Computed values

Crystal  Symmetry  Case  Method  Electron work function [eV]
InPt₂SbSr  P2₁/m  (100) surface plane, 9.4-Å-thick slab  HSE06  3.87
In₈Sr  I4/mmm  (100) surface plane, 4.9-Å-thick slab  r2SCAN  4.20
AgLa₃Mg₂  P4/mmm  (101) surface plane, 11.0-Å-thick slab  r²SCAN+SOC  2.81
Sc₃Zr  P6̄m2  (112̄0) surface plane, 6.5-Å-thick slab  HISS  3.23
W2Mo8Cr  C2/m  (100) surface, 7.6 Å film  r²SCAN+rVV10  4.35
CoGe₄Pt₂  C2/m  (010) surface plane, 8.3-Å-thick slab  r2SCAN  4.59
Mg₂Pd₃Zn  P4/mmm  (110) surface plane, 8.4-Å-thick slab  r2SCAN  4.12
CoPd2  I4/mmm  (001) surface, 11.1 Å film  r2SCAN  4.69